DFT results

Compound & Case & Functional & Remark & Mean reaction energy (from zero up to this coverage) [eV] \\
\hline
diamond(111), with one H on each top C atom, after replacing 13.7 H per nm² by Cl & reaction H(surface) + 1/2 Cl2(g) → Cl(surface) + 1/2 H2(g), periodic surface cell, 0.88 nm² in area & RPBE//r²SCAN+rVV10 & r2SCAN+rVV10 missed its lab check on metals; this coverage is unstable against its neighbours, or a lower structure was missed & 1.59 \\
GaN(10-10) with NH$_2$ singly capping each uppermost Ga and H singly capping each uppermost N, 1.0 NH$_2$ per nm² of which are substituted by Cl & reaction NH2(surface) + 1/2 Cl2(g) → Cl(surface) + 1/2 N2(g) + H2(g), periodic surface cell, 0.99 nm² in area & rev-vdW-DF2//r²SCAN+rVV10 & not checked against measurements & -1.11 \\
initially bare Si(100), with buckled dimers (p(2×2)), after adsorbing 13.5 N per nm² & reaction NH3(g) → N(surface) + 3/2 H2(g), 1.18 nm² cell & rev-vdW-DF2//r²SCAN+rVV10 & r2SCAN+rVV10 missed its lab check on metals; a rebuilt layer, which a real surface needn't reach & -0.68 \\
fluorinated anatase-phase TiO$_2$(101) with 5.2 and 5.2 nm⁻² of terminal and bridging F respectively, after replacing 3.4 nm⁻² O by 2 F each & reaction O(surface) + F2(g) → 2 F(surface) + 1/2 O2(g), periodic surface cell, 1.16 nm² in area & RPBE//r²SCAN+rVV10 & not checked against measurements; a rebuilt layer, which a real surface needn't reach & -3.79 \\